First-principles data

bare TiN(100), S atom (in F2S, which has no bond to the surface; bonded to 2 F) of reacted SF6 (split into F2S (with no bond to the surface) and 4 × F (on Ti)), coverage 0.86 per nm² / r2SCAN ΔSCF on r2SCAN+rVV10 geometries (remark: not checked against measurements; other products may be lower) / initial-state part of the S 2p3/2 shift (relative to S bonded to 6 F in gaseous SF6, after adding the adsorbate-free surface's work function) -9.84 eV